{"formula": "LaAcCr2O8", "sg": "I-4m2", "xc": "HSE06", "sizes of the largest moments within atomic spheres (Cr) [μB]": 0.77}
{"formula": "Ca4Cu5O10", "sg": "Cmme, no. 67", "xc": "HSE06", "sizes of the largest moments within atomic spheres (Cu) [μB]": 0.70, "sizes of the largest moments within atomic spheres (O) [μB]": 0.14}
{"formula": "C4H6FeO6", "sg": "P212121, no. 19", "xc": "HSE06", "sizes of the largest moments within atomic spheres (Fe) [μB]": 3.46}
{"formula": "CdCrF5", "sg": "C2/c, no. 15", "xc": "HSE06", "sizes of the largest moments within atomic spheres (Cr) [μB]": 2.40}